First-principles data

[r2SCAN ΔSCF] low quartz (SiO2), complex formed by a Na interstitial defect and a C-for-Si substitution (Na(i)–C(Si)), charge +1, atom: C with 4 O at 1.36 to 1.43 Å, part of the defect (remark: such values missed their lab check): core-level C 1s binding-energy shift (relative to C on Si's site at charge 0) = 1.02 eV, initial-state part of the C 1s shift (relative to C on Si's site at charge 0) = 1.05 eV, final-state (screening) part of the C 1s shift (relative to C on Si's site at charge 0) = -0.03 eV